DFT results

* α-quartz SiO2 (space group P3221), Ca on Si's site: DFT-HSE06 (remark: this charge state isn't settled) nearest-neighbour Ca–O distance, charge state -2 2.12 Å, distance of the Ca atom from the lattice site, charge -2 0.29 Å
* tetragonal Zn₂SnO₄ (space group P4₁22, #91), Ca at the Sn position (Ca_Sn): DD-RSH-CAM nearest-neighbour Ca–O distance, charge state +2 2.13 Å, distance of the Ca atom from the lattice site, charge +2 0.34 Å, nearest-neighbour Ca–O distance, charge state +1 2.17 Å, distance of the Ca atom from the lattice site, charge +1 0.26 Å, nearest-neighbour Ca–O distance, charge state 0 2.19 Å, distance of the Ca atom from the lattice site, charge 0 0.23 Å
* rutile TiO₂ (space group P4₂/mnm, #136), Ca at the Ti position (Ca_Ti): DFT-r2SCAN nearest-neighbour Ca–O distance, charge state 0 2.13 Å, distance of the Ca atom from the lattice site, charge 0 0.44 Å, nearest-neighbour Ca–O distance, charge state -2 2.17 Å, distance of the Ca atom from the lattice site, charge -2 0.02 Å
* cubic Dy₂O₃ (space group Ia3̄, #206), Ca at the Dy position (Ca_Dy), lattice site of multiplicity 8 and Wyckoff letter a, bonded to 6 O, bond lengths averaging 2.28 Å: DFT-HSE06 nearest-neighbour Ca–O distance, charge state -1 2.34 Å, distance of the Ca atom from the lattice site, charge -1 0.00 Å
* monoclinic ZrO₂, Ca at the Zr position (Ca_Zr): DD-RSH-CAM (remark: this charge state isn't settled) nearest-neighbour Ca–O distance, charge state +2 2.17 Å, distance of the Ca atom from the lattice site, charge +2 0.25 Å, nearest-neighbour Ca–O distance, charge state +1 2.23 Å, distance of the Ca atom from the lattice site, charge +1 0.28 Å, nearest-neighbour Ca–O distance, charge state 0 2.23 Å, distance of the Ca atom from the lattice site, charge 0 0.18 Å
* orthorhombic PbZrO₃ (space group Pbam, #55), Ca at the Zr position (Ca_Zr): DD-RSH-CAM nearest-neighbour Ca–O distance, charge state 0 2.26 Å, distance of the Ca atom from the lattice site, charge 0 0.13 Å, nearest-neighbour Ca–O distance, charge state -2 2.22 Å, distance of the Ca atom from the lattice site, charge -2 0.09 Å
* β-Ga2O3 (space group C2/m), Ca on Ga's site, on the 4i site with 6 O neighbours at a mean 2.00 Å: DFT-r2SCAN nearest-neighbour Ca–O distance, charge state 0 2.18 Å, distance of the Ca atom from the lattice site, charge 0 0.12 Å, nearest-neighbour Ca–O distance, charge state -1 2.17 Å, distance of the Ca atom from the lattice site, charge -1 0.10 Å
* cassiterite (SnO₂), Ca at the Sn position (Ca_Sn): DFT-HSE06 nearest-neighbour Ca–O distance, charge state -2 2.20 Å, distance of the Ca atom from the lattice site, charge -2 0.00 Å